Simulation summary

Formula	System	Functional	Remark	Result
free-standing 2H-WS$_{2}$ monolayer with Ta at the S site	-	dielectric-dependent range-separated hybrid r2SCAN	a charge is only barely stable; such values missed their lab check	transition level above valence band (0/-1) 2.83 eV; transition level below conduction band (0/-1) 0.10 eV; transition level relative to the vacuum level (0/-1) -3.60 eV
rutile (titanium dioxide)	aluminum substitutional on titanium, net spin 1 μB at charge 0 and 0 μB at charge -1	DD-r2SCAN	depends on the cell's size; the host itself traps this carrier about as well	transition level above valence band (0/-1) 0.42 eV; transition level below conduction band (0/-1) 3.05 eV